Simulation summary

r2SCAN gives a neutral Ag-on-Mg antisite defect in orthorhombic AgMg₂Y (Cmcm) (32 atoms per supercell) a mean outward NN displacement Δr around the defect of -0.040 Å and a largest host-atom relaxation distance of 0.101 Å.

PBEsol gives a neutral vacancy on the Si sublattice (site 2 of 4) in tetragonal Ge₃Si₄ (I4̄m2) (Ge-rich limit, 28-atom supercell) a formation energy E_f of 2.87 eV.

r²SCAN+D3(BJ) gives orthorhombic BaO₈Sr₃ (Immm) a heat of formation of -2.13 eV/atom.

SevenNet-l3i5 (machine-learned potential) gives the CsCl-type CoZr (1 1 0) surface (t_film = 6.7 Å) (remark: not the ground state) a γ_surf of 1.40 J/m².

r2SCAN predicts that monoclinic CuInMgTe₃ (Cm) has an average volume per atom of 31.5 Å³ per atom.

HSEsol predicts that the orthorhombic Ca₂Zn₃ (1 0 0) surface (Immm) (t_film = 6.6 Å) (remark: doubtful: it includes the strain energy of another functional's geometry) has a γ_surf of 0.88 J/m².

LDA gives a two-dimensional (2D) nanosheet of orthorhombic BrGaS (Pmn2₁) (2 layers thick) a cleavage energy of 0.27 J/m².

r²SCAN+SOC gives trigonal Cu₂KNaTe₂ (P3̄m1) a harmonic average of the effective mass of holes over crystal directions of 0.192 m₀.